DFT results

AlGaCaS4 (#63), neutral Al vacancy, 56-atom supercell, elemental reference states
functional: r²SCAN
formation enthalpy: 6.97 eV

TiScSr2O6 (#12), neutral O vacancy (4-fold site), 30-atom supercell, elemental reference states
functional: MACE-MPA-0 (machine-learned potential)
formation enthalpy: -0.47 eV

hexagonal GaInO3, Ru incorporated on the Ga sublattice, 1/6 substitution
functional: PBEsol
M_tot per cell: 3.062 Bohr magnetons
largest on-site spin moment: 1.818 Bohr magnetons

VCu2S4 (#111), freestanding sheet, 1 ML
functional: LDA
workfunction: 6.00 eV

Ga3InSe3S (#6), freestanding sheet, 1 ML
functional: GW (G0W0 from PBEsol)
computed VBM–CBM gap: 3.38 eV

Hf3Zr4TiN8 (Cm)
functional: TM
density of states within about 0.4 eV of the Fermi energy: 0.340 states/eV per atom

Ga2B5P6Sb (#160), neutral P vacancy (site 1 of 6), 42-atom supercell, elemental reference states
functional: r²SCAN
remark: doubtful: a label or description may not fit the structure that was computed
formation enthalpy: 2.85 eV

Mo6Ti (#69), (010) surface, film thickness 11.1 Å
functional: LDA
computed VBM–CBM gap: 0.00 eV

Ru3Ga2Al, (010) film, about 13 Å thick ({110} on the underlying cubic axes), with Si for the outermost Ga
functional: vdW-DF3-opt1
density of states within about 0.2 eV of the Fermi energy: 0.773 states/eV per atom

NiTiSi (#189), (10-10) surface, film thickness 10.5 Å
functional: r²SCAN
specific surface energy: 2.73 J/m^2

Zr3MnAl3Si2 (P-62m), neutral Mn-on-Si antisite, 27-atom cell, from the pure elements
functional: PBEsol
formation enthalpy: 1.85 eV

B1 indium phosphide, S incorporated on the P sublattice, 1/16 substitution
functional: SG4
ΔE_sub: -1.31 eV

Y3Sb2Se (#164), P incorporated on the Se sublattice, 1/4 substitution
functional: r²SCAN+SOC
density of states within about 0.4 eV of the Fermi energy: 0.258 states/eV per atom

InMgCa (#62), (001) surface, film thickness 8.7 Å
functional: HSE06
density of states within about 0.2 eV of the Fermi energy: 0.741 states/eV per atom

Mo5Ta3 (#229)
functional: HSE06
density of states within about 0.4 eV of the Fermi energy: 0.480 states/eV per atom

TiCo2P2 (P-3m1), Fe substituting for Co, 25% Fe
functional: PBEsol+DMFT
largest local d moment surviving at long times in the paramagnet: 0.313 Bohr magnetons
largest instantaneous d-electron local moment: 1.700 Bohr magnetons